PBEsol gives Ag2TaNbO6 in R3, no. 146 a hole mass (harmonic mean over directions) of 1.747 m_e.
HSE06 gives ScPb2BiO6 in Amm2, no. 38 (at the lattice parameters of ScPb2NbO6) a calculated band gap of 0.92 eV.
LAK gives TaSbO5 in Pmc21 (remark: doubtful: it includes the strain energy of another functional's geometry) an energy of formation of -2.25 eV/atom.
LDA predicts that LaNdCuO4 in I4mm, no. 107 (remark: doubtful) has a density of states within about 0.2 eV of the Fermi level of 1.553 states/eV per atom.
PBE+D3(BJ) predicts that CdI2-type VTe2 has a density of states within about 0.2 eV of the Fermi level of 0.672 states/eV per atom, a mean Fermi velocity of 3.205 10⁵ m/s, a spin polarisation near the Fermi level of 3.34 %, a largest spin moment on one atom of 0.759 μB, a Drude plasma energy (mean over directions) of 3.075 eV and a Drude plasma energy (in the basal plane) of 3.494 eV.
PET-OMat-S (machine-learned potential) predicts that InGaAsP in P1, no. 1 has an energy of formation of -0.28 eV/atom.
PBE predicts that bcc Fe has a density of 8.091 g/cm³, a mean distance to the nearest neighbour of 2.460 Å, a lattice constant a of 2.841 Å and a mean distance from the Fe site to its 8 nearest neighbours of 2.460 Å. As measured, it has a density of 7.87 g/cm³ (α) and a = 2.932 Å (bcc, high-temperature, above 1394 C).
PBE predicts that α-quartz SiO2 in P3221, no. 154 (+1.6% biaxial strain parallel to (0001)) has a static permittivity of 4.5. Measurements on unstrained SiO2 (quartz, P3121) find a static permittivity of 4.68 (single crystal).